Computed values

AM05 gives fluorite-type AuIn2 (uniaxially strained by -0.8% along [111]) (remark: without LO-TO splitting) a highest Γ-point phonon frequency of 134 1/cm.